DFT results

- AgHg2GaS4 [No. 121]: PET-OMat-S (machine-learned potential) B_0 54 GPa
- Ag5AuSn4Sb4 [No. 2]: PET-MAD-S 1.6 (machine-learned potential) B_0 60 GPa
- Cr3Pt5 [No. 65]: r²SCAN B_0 209 GPa
- spinel Mg2VO4: PBEsol B_0 163 GPa
- MgSnAt4 [C2/m]: rVV10 B_0 18 GPa
- Co3Ag3Cu [No. 160]: EAM (force field) B_0 144 GPa
- Nb8NiPt3 [No. 107]: r²SCAN B_0 203 GPa
- SrLaAu3 [No. 63]: PBEsol B_0 64 GPa
- Pd6Ga6AlCd2 [No. 148]: MACE-MPA-0 (machine-learned potential) B_0 92 GPa
- Mg4Pd5Au4 [No. 12]: PET-OMAD-S (machine-learned potential) B_0 126 GPa
- Ag2Cu7 [Immm]: PET-OMat-S (machine-learned potential) B_0 123 GPa
- Rh4Al3GaGe2 [Cm]: PET-OMat-S (machine-learned potential) B_0 143 GPa
- Nb7Mo [No. 139]: PBEsol B_0 192 GPa
- Zn2Si [No. 225]: PBEsol B_0 83 GPa
- SrPtGa [No. 187]: PET-OMAD-S (machine-learned potential) B_0 65 GPa
- CuAlF6 [R-3]: PBEsol B_0 51 GPa